According to r²SCAN+rVV10, MgHg2ZnTe4 (space group I-4) has a net moment of 0.00 μB per atom.
According to r²SCAN, from the Fermi surface, LaNi2Ge2 (space group C2/c) has a mean plasma frequency of 3.22 eV.
According to hybrid DFT (HSE06), NaZn2GaTe4 (space group I-42m) has a theoretical band gap of 1.87 eV.
According to DFT (r2SCAN), olivine-type Ca2GeS4 has a bulk modulus of 45 GPa.